Computed values

1. diamond-cubic Ge (space group Fd-3m), nearest-neighbor P_Ge–Hᵢ pair, in its lowest form at each charge: r2SCAN defect relaxation volume for q = 0 2.6 Å³, formation energy sensitivity to equibiaxial tensile strain in the (001) plane for the defect with charge 0, ∂E_form/∂ε -15 meV/%, minimum ∂E_form/∂ε over orientations, uniaxial tension along [110] with lateral relaxation, charge state 0 -24 meV/%, dE_f/dε for uniaxial stress ∥ [110] (ε > 0 in tension, q = 0, max. over orientations) 9 meV/%
2. alpha-MoSi₂ (space group I4/mmm), Li_Mo defect: PBEsol (remark: not checked against measurements) relaxation volume 1.0 Å³, dE_f/dε for biaxial strain in the (001) plane, tension positive -20 meV/%, formation energy change per unit tensile strain under [100] uniaxial stress -8 meV/%